[r²SCAN] Ti5CuSb3 (space group P63/mcm): DOS near E_F (about ±0.4 eV) = 0.675 states/eV per atom
[revTPSS] Ba3Be3AsP2H3 (space group R3, No. 146): electron effective mass m* = 0.96 m_0
[r²SCAN] Ru5Ir4 (space group I4/mmm, No. 139), (100)-oriented surface, slab thickness = 4.0 Å: mean nearest-neighbour (NN) spacing = 2.509 angstrom, slab thickness between the outermost nuclei = 2.485 angstrom, minimum distance between any two atoms = 2.435 angstrom
[GGA-PBEsol] LaPt2AlSi (space group P4/nmm, No. 129), neutral Pt-site vacancy (V_Pt) (4-fold site), 40-atom supercell: DOS near E_F (about ±0.4 eV) = 0.661 states/eV per atom
[GGA-PBEsol] Au3Ag2 (space group I4/mmm, No. 139): lowest zone-center optical phonon frequency (negative if imaginary) = 50.19 cm^-1
[r²SCAN+rVV10] TiMo3Se2Te6 (space group P3m1, No. 156), Sb at the Mo position (Sb_Mo) (site 2 of 3), 16.7% Sb substitution: DOS near E_F (about ±0.4 eV) = 0.293 states/eV per atom
[r²SCAN+D3(BJ)] NaBiHf2O6 (space group C2/m, No. 12), vanadium at the Hf position, 1-in-6 replacement (remark: doubtful: it includes the strain energy of another functional's geometry): ΔE_sub = 2.46 eV
[WC] A15 V3Pd (space group Pm-3n, No. 223), Ru at the Pd position (Ru_Pd), 1-in-8 replacement: DOS near E_F (about ±0.4 eV) = 1.267 states/eV per atom
[r²SCAN] CsRbIn2O2 (space group Cm, No. 8), (010)-oriented surface, slab thickness = 3.6 Å (remark: doubtful: the cells may differ in a second way, such as a distortion that only some of them made, so their differences needn't come from the stated change): E_vac − E_VBM = 3.22 eV
[r²SCAN] hexagonal La2O2S (space group P-3m1, No. 164), (11-20)-oriented surface, slab thickness = 4.0 Å: mean nearest-neighbour (NN) spacing = 2.345 angstrom, slab thickness between the outermost nuclei = 2.110 angstrom, minimum distance between any two atoms = 2.201 angstrom
[MACE-MPA-0 (machine-learned potential)] Ba2Cu3Se2O2 (space group I4/mmm, No. 139): cell volume per atom = 18.9 Å³/atom
[WC] Mg8Au3Bi2 (space group Cmmm), (010) surface, 21.9 Å film: DOS near E_F (about ±0.2 eV) = 0.285 states/eV per atom
[BEEF-vdW] BaPdGa, (110)-oriented film, approximately 10 Å thick, indexed in the ordered unit cell, with La on the outermost Ba sites: work function Φ = 2.94 eV
[r²SCANh+SOC] MgHgZn2SeS3 (space group Cm, No. 8): cell volume per atom = 22.5 Å³/atom
[vdW-DF-cx] MoIr2Co (space group I4/mmm, No. 139), (100)-oriented surface, slab thickness = 3.8 Å: DOS near E_F (about ±0.2 eV) = 1.618 states/eV per atom, highest spin magnetic moment among all atomic sites = 1.534 Bohr magnetons
[MS-B86bl] Sr3Mg3Ga8 (space group C2/m, No. 12): DOS near E_F (about ±0.4 eV) = 0.312 states/eV per atom